Calculated properties

Within r2SCAN meta-GGA, trigonal MgW2O6 (space group P-31m, no. 162) is found to have a ρ of 8.076 g/cm³, an average distance from each atom to its closest neighbor of 1.994 angstrom, a cell parameter a of 4.984 angstrom, a c lattice constant of 4.664 angstrom and an average Mg-site bond length (6 nearest neighbors) of 2.092 angstrom.
Within r2SCAN meta-GGA, tetragonal Ca3Ti2O7 (space group I4/mmm, no. 139) is found to have a ρ of 3.788 g/cm³, an average distance from each atom to its closest neighbor of 2.046 angstrom, a cell parameter a of 3.842 angstrom, a c lattice constant of 19.48 angstrom and an average Ti-site bond length (6 nearest neighbors) of 1.929 angstrom. In the lab, Ca3Ti2O7 (Cmc21) shows a density of 3.75 g/cm³ (annealed at 1200 C).
La2Zn2Cu (space group C2/m) was studied in r2SCAN meta-GGA, where its ρ equals 6.765 g/cm³, its average distance from each atom to its closest neighbor equals 2.732 angstrom, its cell parameter a equals 10.13 angstrom, its b equals 4.649 angstrom, its c lattice constant equals 11.02 angstrom and its ∠(a, c) of the conventional cell equals 116.7 degrees.
Within DFT (PBEsol), tetragonal Rb2ZnH4 (space group I4/mmm, no. 139) is found to have a ρ of 3.650 g/cm³, an average distance from each atom to its closest neighbor of 2.117 angstrom, a cell parameter a of 3.998 angstrom, a c lattice constant of 13.68 angstrom and an average Zn-site bond length (6 nearest neighbors) of 1.921 angstrom.
Within r2SCAN meta-GGA, monoclinic VMo2 (space group P21/m, no. 11) is found to have a ρ of 9.041 g/cm³, an average distance from each atom to its closest neighbor of 2.604 angstrom, a cell parameter a of 2.712 angstrom, a b of 4.376 angstrom, a c lattice constant of 7.517 angstrom and a ∠(a, c) of the conventional cell of 90.42 degrees.
monoclinic Sn6Te5Se (space group C2/m, no. 12) was studied in r2SCAN meta-GGA, where its ρ equals 6.290 g/cm³, its average distance from each atom to its closest neighbor equals 3.103 angstrom, its cell parameter a equals 7.727 angstrom, its b equals 13.40 angstrom, its c lattice constant equals 7.732 angstrom and its ∠(a, c) of the conventional cell equals 109.5 degrees.
Within r2SCAN meta-GGA, rhombohedral LaCrH6 (space group R-3m, no. 166) (remark: not the ground state) is found to have a ρ of 4.259 g/cm³, an average distance from each atom to its closest neighbor of 1.794 angstrom, a cell parameter a of 4.636 angstrom, a c lattice constant of 12.38 angstrom and an average Cr-site bond length (6 nearest neighbors) of 1.685 angstrom.
Within r2SCAN meta-GGA, cubic NbSi (space group F-43m, no. 216) is found to have a ρ of 4.223 g/cm³, an average distance from each atom to its closest neighbor of 2.491 angstrom, a cell parameter a of 5.752 angstrom and a shortest Nb nearest-neighbor distance of 2.491 angstrom.
Within DFT (PBEsol), MgGe2 (space group P6/mmm) is found to have a ρ of 4.997 g/cm³, an average distance from each atom to its closest neighbor of 2.792 angstrom, a cell parameter a of 4.661 angstrom, a c lattice constant of 2.995 angstrom and a shortest Mg nearest-neighbor distance of 2.995 angstrom.
Within r²SCAN+D3(BJ), orthorhombic C16H8Se3 (space group P212121, no. 19) is found to have a ρ of 2.297 g/cm³, an average distance from each atom to its closest neighbor of 1.259 angstrom, a cell parameter a of 3.946 angstrom, a b of 7.676 angstrom, a c lattice constant of 41.73 angstrom and an average Se-site bond length (2 nearest neighbors) of 1.865 angstrom.
AlGaMgO4 (space group R3m) was studied in DFT (PBEsol), where its ρ equals 4.246 g/cm³, its average distance from each atom to its closest neighbor equals 1.928 angstrom, its cell parameter a equals 3.146 angstrom, its c lattice constant equals 25.32 angstrom and its average Al-site bond length (6 nearest neighbors) equals 2.031 angstrom.
Within r2SCAN meta-GGA, La3Te2S2 (space group C2/m) is found to have a ρ of 5.229 g/cm³, an average distance from each atom to its closest neighbor of 3.017 angstrom, a cell parameter a of 13.95 angstrom, a b of 4.281 angstrom, a c lattice constant of 7.919 angstrom and a ∠(a, c) of the conventional cell of 98.75 degrees.
orthorhombic Mn5Rh (space group Amm2, no. 38) was studied in r2SCAN meta-GGA, where its ρ equals 9.490 g/cm³, its average distance from each atom to its closest neighbor equals 2.446 angstrom, its cell parameter a equals 4.000 angstrom, its b equals 2.531 angstrom, its c lattice constant equals 13.05 angstrom and its average Rh-site bond length (12 nearest neighbors) equals 2.530 angstrom.
Within r2SCAN meta-GGA, orthorhombic Zr2Ru3CoSi2Ge (space group Amm2, no. 38) is found to have a ρ of 8.294 g/cm³, an average distance from each atom to its closest neighbor of 2.483 angstrom, a cell parameter a of 3.840 angstrom, a b of 10.58 angstrom, a c lattice constant of 6.637 angstrom and an average Co-site bond length (7 nearest neighbors) of 2.608 angstrom.
Within r2SCAN meta-GGA, trigonal In6AsN5 (space group P31m, no. 157) is found to have a ρ of 6.690 g/cm³, an average distance from each atom to its closest neighbor of 2.199 angstrom, a cell parameter a of 6.349 angstrom, a c lattice constant of 5.930 angstrom and an In-site bond distance averaged over the first neighbor shell of 2.184 angstrom.
Within DFT (PBEsol), monoclinic Sn4PbSiN2 (space group P2/m, no. 10) is found to have a ρ of 7.874 g/cm³, an average distance from each atom to its closest neighbor of 2.549 angstrom, a cell parameter a of 5.614 angstrom, a b of 3.309 angstrom, a c lattice constant of 8.605 angstrom and a ∠(a, c) of the conventional cell of 103.1 degrees.